DFT results

amorphous MoO3 with 4.1 OH per nm² (a model of molybdenum's native oxide), reaction [C4H9O3P]H* + Hf(NMe2)4 → [C4H9O3P]Hf(NMe2)3* + HNMe2 (Hf(NMe2)4 = tetrakis(dimethylamido)hafnium) at a full inhibitor layer of butylphosphonic acid (bound by BuPO3H2 + OH* → PC4H10O3* + H2O; 3.4 per nm²), less one molecule per cell,, 1.46 nm² cell | optB88-vdW//r2SCAN+rVV10 (remark: not checked against measurements; its electronic state is in doubt; may be too low, as electrons probably enter the slab's coarsely sampled conduction band; one patch of a glass that a learned potential made; the reference layer relaxed to a lower form) | ΔE_rxn (separated reactants → separated products): -2.17 eV
α-cristobalite SiO2(101) with a surface Si-H density of 4.9 nm⁻², reaction Si-H* + Ru(PhEt)(Et-chd) → Si-Ru(Et-chd)(PhEt·H)* (Ru(PhEt)(Et-chd) = (1-ethyl-1,4-cyclohexadiene)(ethylbenzene)ruthenium), in-plane cell area 1.63 nm², pressure of the gas 10 Pa | transition-state theory on r2SCAN+rVV10 (remark: this method missed its lab check on sticking probabilities; a lower path may exist; with estimated vibrations) | lg(A/s⁻¹) for the forward reaction of the adsorbed reactant, T = 250 °C: 13.4 | common logarithm of the forward reaction rate coefficient (per second, from the adsorbed state) at 250 °C: 0.1
Ge(100) (2×1) reconstructed surface with every dimer atom capped by one H, reaction Ge-H* + SiCl4 → Ge-Cl* + SiHCl3, 1.28 nm² of surface per supercell | optB88-vdW//r2SCAN+rVV10 (remark: r2SCAN+rVV10 missed its lab check on barriers) | activation energy from the adsorbed state: 1.31 eV | transition-state energy relative to the separated reactants: 0.88 eV
Si(100) (2×1) reconstructed surface with every dimer atom capped by one H, reaction Si-H* + Mo(NtBu)2(NMe2)2 → Si-NMe2* + MoH(NtBu)2(NMe2) (Mo(NtBu)2(NMe2)2 = bis(tert-butylimido)bis(dimethylamido)molybdenum), 2.36 nm² of surface per supercell | optB88-vdW//r2SCAN+rVV10 (remark: r2SCAN+rVV10 missed its lab check on barriers; a lower path may exist) | activation energy from the adsorbed state: 0.85 eV | transition-state energy relative to the separated reactants: -0.04 eV